Simulation summary

## ordered Cd0.2Hg0.8S0.2Se0.8 in Imm2, (010) surface plane, slab thickness = 8.6 Å
r2SCAN+D3(BJ)+SOC results
remark: doubtful: it includes the strain energy of another functional's geometry
surface energy: 0.3 J/m2

## F4O2Rb2Te in C2/m
DFT-PBEsol results
elastic Debye temperature: 194.6 K

## MoN3W2 in P1, Vac_W^0 (site 3 of 3), vs. pure elements, 36 atoms/cell
r2SCAN+SOC results
remark: doubtful: it includes the strain energy of another functional's geometry
formation energy: -2.3 eV

## Ag6SrZn6 in C2/m, Au_Zn (site 1 of 2), 1-in-12 replacement
DFT-r2SCAN results
substitution energy: -0.5 eV

## GeRu2Ta, (100)-oriented film, ~8 Å thick, indexed on the ordered crystal's axes, outermost Ru replaced by Fe
HSE12 results
density of states within about 0.2 eV of the Fermi level: 0.349 states/eV per atom
spin polarisation near the Fermi level: -4.14 %
largest spin moment on one atom: 2.953 μB

## GaNNb2 in P6_3/mmc, (11-20) surface plane, slab thickness = 7.8 Å
HSEsol results
density of states within about 0.2 eV of the Fermi level: 0.433 states/eV per atom

## Co2NiSi5Ti in P3m1, Vac_Ni^0, cell size N_atoms = 36
r2SCAN-L results
density of states within about 0.4 eV of the Fermi level: 0.392 states/eV per atom

## CrB-type niobium monoboride, Mg_Nb, 1-in-14 replacement
MACE-MPA-0 (machine-learned potential) results
substitution energy: 2.4 eV

## Al2As3Ga in P6_3mc, (10-10) surface plane, slab thickness = 10.4 Å
r2SCAN+SOC results
remark: doubtful: it includes the strain energy of another functional's geometry
surface energy: 0.7 J/m2

## ClI2Li3 in Imm2, (100) surface plane, slab thickness = 6.4 Å
DFT-HSE06 results
ionization energy: 7.1 eV

## Cu2GaHf2 in P4/mbm, (100) surface plane, slab thickness = 13.0 Å
DFT-HSE06 results
calculated band gap: 0.0 eV

## Nb4W3 in Cm, (010) surface, 8.0 Å film
EV93 results
work function: 3.4 eV

## Ta3VW4 in P4/mmm, (110) surface, 11.2 Å film
HSEsol results
remark: doubtful: it includes the strain energy of another functional's geometry
surface energy: 3.4 J/m2

## ordered Cs0.5K1.5AuSb in Pm, Vac_K^0 (site 2 of 3), vs. pure elements, 32 atoms/cell
DFT-HSE06 results
remark: doubtful: it includes the strain energy of another functional's geometry
formation energy: 1.4 eV

## Ba2CaSnSe4 in P2/m, Bi substituting for Se (next to 3 Ba, 1 Ca and 2 Sn), 1 in 16
DFT-r2SCAN results
lattice constant a: 7.762 Å
lattice constant b: 4.488 Å
lattice constant c: 7.838 Å
mean distance from the doped site to its 6 nearest neighbours: 3.276 Å
change in volume per atom: 1.462 %

## HfSbTe in C2/m, Vac_Te^0, vs. pure elements, 30 atoms/cell
PET-OMAD-S (machine-learned potential) results
formation energy: 2.5 eV